## NiAgZn5 (P4/mmm)
DFT-PBEsol results
density of states N(E) averaged over approximately EF ± 0.2 eV: 0.358 states/eV per atom

## Ru3Al5 (P-6m2)
BEEF-vdW results
remark: doubtful
density of states N(E) averaged over approximately EF ± 0.2 eV: 0.514 states/eV per atom

## Nb2Mo3 (R-3m)
r2SCAN+SOC results
density of states N(E) averaged over approximately EF ± 0.2 eV: 0.523 states/eV per atom

## ZnCu5Se (P4/mmm, no. 123), constrained to the Ni5ZnSe lattice
DFT-HSE06 results
density of states N(E) averaged over approximately EF ± 0.2 eV: 0.197 states/eV per atom

## Hf2Ru (P4/mmm)
DFT-r2SCAN results
density of states N(E) averaged over approximately EF ± 0.2 eV: 0.655 states/eV per atom
direction-averaged Drude plasma frequency: 4.001 eV
in-plane Drude plasma frequency: 4.381 eV
bare c-axis plasma frequency ωp,c: 3.105 eV
direction-averaged ρλ: 14.20 10⁻¹⁶ Ω m²
resistivity–mean free path product in the basal plane: 12.09 10⁻¹⁶ Ω m²

## TiHf3CN3 (Pmm2, no. 25)
DFT-r2SCAN results
remark: doubtful: the k-mesh, or the interpolation on it, may be too coarse
density of states N(E) averaged over approximately EF ± 0.2 eV: 0.317 states/eV per atom

## Cu3AgCo (R3m, no. 160)
DFT (LDA) results
density of states N(E) averaged over approximately EF ± 0.2 eV: 0.658 states/eV per atom
spin polarization near the Fermi level: -51.71 %
largest local magnetic moment (spin contribution): 1.563 Bohr magnetons

## W2VTiN2 (Imm2, no. 44)
DFT (LDA) results
density of states N(E) averaged over approximately EF ± 0.2 eV: 0.480 states/eV per atom

## ZrMoN2 (Pmmn)
DFT-HSE06 results
density of states N(E) averaged over approximately EF ± 0.2 eV: 0.426 states/eV per atom

## FeVSb (P63/mmc, no. 194), +3% strain along the [1-100] axis, no transverse cell relaxation
HISS results
density of states N(E) averaged over approximately EF ± 0.2 eV: 0.355 states/eV per atom

## In4BAs3Sb2 (R3m, no. 160)
BLYP results
density of states N(E) averaged over approximately EF ± 0.2 eV: 0.080 states/eV per atom

## 1T-PdSe2
DFT (LDA) results
density of states N(E) averaged over approximately EF ± 0.2 eV: 0.410 states/eV per atom
average vF: 5.893 10⁵ m/s